Computed values

Within r2SCAN+rVV10, CoNi2Al (space group P4/mmm) is found to have a mean atomic volume of 11.1 A^3/atom.